Calculated properties

cubic AgCl(110)/rhombohedral B6P(01-12) interface by r2SCAN+rVV10 with HSE06 band edges -> valence band step from B6P to AgCl -0.147 eV, conduction band step from B6P to AgCl -0.991 eV
hexagonal Ti(0001)/tetragonal HfO2(001) stack by r2SCAN+rVV10 -> minimum interfacial distance 2.00 Å, interface dipole potential 0.795 eV